First-principles data

With r2SCAN+rVV10, we obtain for a surface Pt atom (bonded to 9 Pt, and to Co of the adsorbate; level with the adsorbate-free surface's top heavy atom; one of 2 alike) beside the adsorbed product of the step Co(C5H5)(CO)* → Co(C5H5)* + CO* (earlier: CoCp(CO)2 dissociates at its bond to CO) on bare Pt(111) (coverage 0.94 per nm²) (remark: the program warned about the relaxation's electronic state; the product may have lower forms) a minimum Pt–Pt bond length of 2.74 Å, a max. Pt-Pt bond distance of 2.81 Å and a Pt–Co bond length to the adsorbate of 2.43 Å.